Calculated properties

* α-cristobalite SiO2(101) with 4.9 single silanols per nm², band of the rock of CH3 bonded to Mo (the higher in wavenumber of 2 such; one mode per cell) at the reacting site after the step O-MoCl4* + AlMe3 → O-MoMeCl3* + AlMe2Cl (earlier: MoCl5 binds at O-H and loses Cl as HCl), 1.6 nm² cell: rev-vdW-DF2 (remark: such values missed their lab check in r2SCAN+rVV10; the product may have lower forms) harmonic wavenumber 743 cm-1
* bixbyite La2O3, aluminum-for-lanthanum substitution, on the 24d site with 6 O neighbours at a mean 2.45 Å: G0W0 from r2SCAN + r2SCAN relaxation energies (remark: the carriers may be the host's own; r2SCAN misplaces the host's 4f levels; a charge may not be stable; the host's gap may be too narrow; the carriers probably lie mostly on the host's atoms; not converged with the cell's size; not checked against measurements) transition level above valence band (+2/0) 1.15 eV
* O vacancy near the HfO2/SiO2/Si0.75Ge0.25(001) interface (Si0.75Ge0.25 strained to Si), 0.7 Å into the amorphous SiO2 from interface 1, the upper (001) face of Si0.75Ge0.25 against SiO2, total charge 0, reaction: Si-Si + H2O → Si-OH + H-Si: r²SCAN (remark: one path at one site in one model; not checked against measurements) energy of the initial state relative to the neutral site alone and H2O in the gas -0.17 eV, energy of the transition state relative to the neutral site alone and H2O in the gas 0.52 eV, energy of the final state relative to the neutral site alone and H2O in the gas -1.66 eV
* interfacial N-vacancy–H complex in the coherently strained Al0.25Ga0.75N/GaN(0001) heterostructure, 1.6 Å into the Al0.25Ga0.75N from interface 2, the N face, (000-1), of GaN against Al0.25Ga0.75N: r²SCAN (remark: one site in one model; the passivant doesn't stay bonded at the defect; not checked against measurements) binding energy (positive if bound) relative to a free H atom (charge +2 before and after) 3.46 eV, binding energy (positive if bound) relative to a free H atom (Fermi level at the VBM of GaN) 3.33 eV, binding energy (positive if bound) relative to a free H atom (Fermi level at mid-gap of GaN) 2.15 eV
* amorphous form of Ga2O3, O atom (bonded to 3 Ga; 3.05 Å from the defect) at interstitial H (charge -1; as a hydroxyl; nearest metals Ga at 2.4 Å, Ga at 2.5 Å, Ga at 2.7 Å, Ga at 2.7 Å and Ga at 2.8 Å): LAK on r2SCAN geometries (remark: such values missed their lab check; a learned potential made the glass; metals trap two of the electrons) quadrupole coupling C_Q of ¹⁷O 5.49 MHz
* ferroelectric orthorhombic HfO2, hydrogen–yttrium complex (H_i–Y_Hf), charge -1, spin 1/2, about C1 symmetry, nucleus: O with 4 Hf at 2.12 to 2.25 Å and 1 H at 2.32 Å, 2.32 Å from the atom with the most spin: PBEsol on HSE06 geometries (remark: this charge is never the stable one; the electron may be partly the host's own) isotropic ¹⁷O hyperfine coupling a -16.1 MHz, axial ¹⁷O hyperfine coupling b (A∥ = a + 2b) -7.55 MHz, quadrupole coupling eQVzz/h of ¹⁷O -1.35 MHz, net spin on the atom (in its Voronoi cell) 0.048 electrons
* AlN, oxygen–carbon complex (O_N–C_N), charge -1, spin 1/2, about Cs symmetry: DD-PBE0 on HSE06 geometries (remark: this charge is never the stable one) net spin on all the Al atoms 0.60 electrons, net spin on all the C atoms 0.00 electrons, net spin on all the N atoms 0.29 electrons, net spin on all the O atoms 0.10 electrons
* GaP, gold-for-gallium substitution, charge +1, spin 3/2, about Td symmetry, nucleus: P with 4 Ga at 2.36 Å, 9.74 Å from the atom with the most spin, mean of 12 alike: r2SCAN on HSE06 geometries (remark: the ground state is unsure; the isotropic part lacks core polarization) isotropic ³¹P hyperfine coupling a 4.03 MHz, axial ³¹P hyperfine coupling b (A∥ = a + 2b) 1.16 MHz
* a-InGaZnO4 terminated by OH at an areal density of 6.9 nm⁻², band of the O-H stretch of hydrogen-bonded OH bonded to Sn (one mode per cell) at the reacting site after the step O-SnMe3* + H2O → O-SnMe2(OH)* + CH4 (earlier: SnMe4 binds at O-H and loses Me as CH4), 1.2 nm² cell: r2SCAN+rVV10 (remark: such values missed their lab check in r2SCAN+rVV10; one small patch, and a learned potential made the glass; the product may have lower forms) harmonic wavenumber 3417 cm-1, harmonic wavenumber with D in place of H 2490 cm-1
* NiAl in Pm-3m, vacancy-mediated migration of silicon, starting from Si on Ni's site and a vacancy of Ni, whose lowest pair has Si moved to Al's site: r²SCAN magnetic moment of Si (at the transition state) 0 μB, relaxation volume (at the transition state) 9.1 Å³, shortest Si-Ni distance (at the transition state) 2.08 Å, shortest Si-Al distance (at the transition state) 2.51 Å
* splitting of surface-bound Ru(CH3CH(CH2)CH3)Cl(CO)3 into RuCl(CO)3 and CH3CH(CH2)CH3 adsorbates on the aluminum/ruthenium-terminated (110) face of RuAl: harmonic transition-state theory on r2SCAN+rVV10//rev-vdW-DF2 (remark: the same calculation in rev-vdW-DF2 missed its lab check on barriers; only an estimate, as no saddle converged; the slab's lower magnetic state isn't used) log10 of the backward rate constant in s⁻¹ (300 °C, per site at unit coverages) -7.8
* B diffusion along the coincidence interface of W(001) with TiN(001), matched at 8:9 surface cells, rotated by 45°, TiN strained by -0.2% and -0.2%: RPBE (remark: the same calculation in r2SCAN missed its lab check; an idealized interface) segregation energy from its most stable site in bulk W (negative if bound) -3.80 eV
* amorphous In2O3, In atom (bonded to 5 O; to 6 O without the defect; 2.62 Å from the defect) at an O vacancy holding one H (charge +1; as H on metal; the missing O was bonded to 4 In; nearest metals In at 2.0 Å, In at 2.4 Å, In at 2.5 Å, In at 2.6 Å and In at 3.4 Å): r²SCAN (remark: such values missed their lab check, which had only other elements; a learned potential made the glass) quadrupole coupling C_Q of ¹¹⁵In 165 MHz, field-gradient asymmetry η 0.64
* BiSbTe3 in P2/m, iron-for-bismuth substitution, an ordered alloy: r2SCAN+rVV10 with HSE06 band edges (remark: an unsure finite-size correction; spin-orbit coupling matters here, and is left out; less sure for a partly filled d or f shell; this method missed its lab check) transition level above valence band (0/-1) 0.17 eV, transition level below conduction band (0/-1) 0.43 eV
* RC for the gas-phase protolysis Nb(N(CH3)2)5 + N2H4 → Nb(N(CH3)2)4(NH2NH) + HN(CH3)2, singlet: PBE0-D3(BJ)//ωB97X-D3(BJ) (remark: not checked against measurements) enthalpy at 298 K relative to the separated reactants -37.0 kJ/mol
* a Si dangling bond (backed by three N) with P in place of the Si near the interface of SiO2 on Si3N4 (model 2), 2.3 Å into the amorphous Si3N4 from interface 1: HSE06 (remark: one site in one model; shallow levels aren't counted; the defect moves or rebonds away from this site; its depth differs with its charge) stable charge with the Fermi level at the VBM of amorphous Si3N4 1 e, stable charge with the Fermi level at the CBM of amorphous Si3N4 -2 e